r2SCAN gives Ca3Pd2 (space group R-3) a K0 of 42 GPa.

r²SCAN+rVV10 predicts that Mg₂ScSbN₄ (space group #13) has a modulus of elasticity in shear of 146 GPa and a tensile modulus of 346 GPa.

r²SCAN+rVV10 predicts that NbON (space group #123) (remark: the magnetic order is undecided) has a maximum atomic magnetic moment μ_max of 0.10 Bohr magnetons, a magnetization of 0.05 T and an absolute spin polarisation at the Fermi level of 55 %.

HSE06 gives Mg₃Zn₁₅Ge₂F₄₀ (space group #1) a volume per atom of 12 Å^3/atom.